{"formula": "PtSbTe4", "sg": "P2/m", "xc": "r2SCAN+rVV10", "DOS at EF with SOC [per eV per atom]": 0.38}
{"formula": "In4MgGeSe8", "sg": "R3m", "xc": "r2SCAN+rVV10", "occupation n_4p per Se atom": 4.6, "Se 4p-band center vs. EF (occupied states) [eV]": -2.99}
{"formula": "K8Cr4UO24N2", "sg": "P-1", "xc": "DFT-r2SCAN", "distance to the convex hull [meV atom⁻¹]": 0.0, "E_coh [eV per atom]": 4.63, "volumetric mass density [g/cc]": 3.12, "formation energy with SOC [eV per atom]": -1.971}
{"formula": "NiAgFr2F6", "sg": "I4/mmm", "xc": "r2SCAN+U", "valence band effective density of states Nv at 300 K [cm^-3]": 6.8e+19, "splitting between the top valence band and the next same-spin band [eV]": 0.52, "energy separation between the spin-up and spin-down valence-band maxima [eV]": 0.25}